Calculated properties

DFT-r2SCAN predicts that the FeBe5 (100) surface [F-43m] (top layer Be, then 2 Be) has a workfunction of 4.8 eV.

DFT-r2SCAN predicts that the Cu3Au-type Pt3Sn (100) surface (top layer half a plane of PtSn, then 2 Pt) has a workfunction of 4.4 eV.

DFT-r2SCAN predicts that the SrAg (001) surface [Pnma] (top layer half a plane of SrAg, then SrAg, SrAg, SrAg and SrAg) has a workfunction of 2.5 eV.

DFT-r2SCAN gives the (110) surface of SrCd2 [Imma] (ending in Cd over Sr) a workfunction of 3.1 eV.

DFT-r2SCAN predicts that the (110) surface of FeGe2 [Fm-3m] (ending in half a plane of FeGe2 over FeGe2) has a workfunction of 4.7 eV.

DFT-r2SCAN predicts that the (001) surface of Fe3Co4Si [I4/mmm] (ending in FeSi over 2 Co) has a workfunction of 4.2 eV.

DFT-r2SCAN gives the EuB6 (100) surface [Pm-3m] (top layer Eu, then B) a workfunction of 2.8 eV. When EuB6 (Pm-3m) is measured, the work function is 4.9 eV (probably apparent work function, thermionic emission).

r2SCAN+rVV10 predicts that the Ca10Bi4O3 (101) surface [I4/mmm] (top layer Ca, then Bi) has a workfunction of 2.6 eV.